Simulation summary

- MeSH adsorbed on Ir(111), with a quarter layer of O in fcc hollows (2×2), coverage 0.98 per nm², intact: RPBE shortest bond from adsorbate S to surface Ir 2.37 Å